Ge (Fd-3m) with B on 1.56% of the Ge sites (6.8×10²⁰ cm⁻³), periodic array of neutral dopants, at the undoped r2SCAN lattice, no spin-orbit coupling, conduction band edge taken at L; LAK on r2SCAN geometries (remark: not checked against measurements); v_doped/v_undoped (band velocity at the Fermi surface, supercell folding corrected): 0.99; Bloch character of the unfolded band at the Fermi energy: 99 %; relative B weight in the band's Fermi-surface states: 1.2 %; percentage contribution of the replaced atom to the undoped band at the Fermi level: 1.6 %
R3m-phase InGaZnO₄ doped on the Ga site at Al/(Al + Ga) = 25 at.% (3.1×10²¹ Al atoms/cm³), crystal with Ga and Zn in separate layers, periodic array of neutral dopants, at the undoped r2SCAN lattice, no spin-orbit coupling; LAK on r2SCAN geometries (remark: not checked against measurements); v_doped/v_undoped (conduction band velocity, supercell folding corrected, at the filling level for one electron per dopant): 0.98; spectral weight retained by the unfolded CB at the energy that one electron per dopant would fill it to: 98 %; Al character of the conduction band at the Fermi level corresponding to one electron per dopant: 1.4 %; wavefunction weight of the undoped conduction band on the replaced atom, at the nominal Fermi level for one electron per impurity atom: 4.5 %
ZnO:Hf (P6_3mc, N_Hf = 8.8×10²⁰ cm⁻³, substitutional on 2.08% of the Zn sublattice), periodic array of neutral dopants, at the undoped r2SCAN lattice, no spin-orbit coupling; TASK on r2SCAN geometries (remark: not checked against measurements); v_doped/v_undoped (band velocity at the Fermi surface, supercell folding corrected): 0.99; Bloch character of the unfolded band at the Fermi energy: 98 %; relative Hf weight in the band's Fermi-surface states: 0.9 %; percentage contribution of the replaced atom to the undoped band at the Fermi level: 0.9 %
SiGe (space group F-43m) doped with 8.7×10²⁰ cm⁻³ B occupying 3.7% of the Ge sublattice, ordered alloy, periodic array of neutral dopants, at the undoped r2SCAN lattice, no spin-orbit coupling; LAK on r2SCAN geometries (remark: not checked against measurements); v_doped/v_undoped (band velocity at the Fermi surface, supercell folding corrected): 0.99; Bloch character of the unfolded band at the Fermi energy: 99 %; relative B weight in the band's Fermi-surface states: 1.8 %; percentage contribution of the replaced atom to the undoped band at the Fermi level: 2.2 %
ZnO (P63mc) with Zr on 6.25% of the Zn sites (2.6×10²¹ cm⁻³), periodic array of neutral dopants, at the undoped r2SCAN lattice, no spin-orbit coupling; LAK on r2SCAN geometries (remark: not checked against measurements); v_doped/v_undoped (band velocity at the Fermi surface, supercell folding corrected): 0.94; Bloch character of the unfolded band at the Fermi energy: 85 %; relative Zr weight in the band's Fermi-surface states: 6.2 %; percentage contribution of the replaced atom to the undoped band at the Fermi level: 2.6 %
bulk Ge (Fd-3m) containing Sb_Ge defects at a site fraction of 1.85% (8.1×10²⁰ cm⁻³), periodic array of neutral dopants, at the undoped r2SCAN lattice, no spin-orbit coupling, conduction band edge taken at L; LAK on r2SCAN geometries (remark: not checked against measurements); v_doped/v_undoped (band velocity at the Fermi surface, supercell folding corrected): 1; Bloch character of the unfolded band at the Fermi energy: 97 %; relative Sb weight in the band's Fermi-surface states: 4.8 %; percentage contribution of the replaced atom to the undoped band at the Fermi level: 1.9 %
3C-SiC:Ga (F-43m, 1.56% of C sites, [Ga] = 7.6×10²⁰ cm⁻³), periodic array of neutral dopants, at the undoped r2SCAN lattice, no spin-orbit coupling; TASK on r2SCAN geometries (remark: not checked against measurements); band velocity relative to the undoped band's (corrected for the array's band folding, valence band, at the level that one hole per dopant would reach): 0.87; Bloch character retained by the unfolded valence band at the energy to which one hole per dopant would empty it: 78 %; share of the band on Ga (valence band, at the level that one hole per dopant would reach): 0.9 %; share of the band on the replaced atom before doping (valence band, at the level that one hole per dopant would reach): 1.1 %
heavily Sb-doped Si₃Ge (P-4m2) with 2.08% substitution on the Ge sublattice (2.5×10²⁰ cm⁻³), ordered alloy, periodic array of neutral dopants, at the undoped r2SCAN lattice, no spin-orbit coupling; TASK on r2SCAN geometries (remark: not checked against measurements); v_doped/v_undoped (band velocity at the Fermi surface, supercell folding corrected): 1.01; Bloch character of the unfolded band at the Fermi energy: 97 %; relative Sb weight in the band's Fermi-surface states: 3.0 %; percentage contribution of the replaced atom to the undoped band at the Fermi level: 0.9 %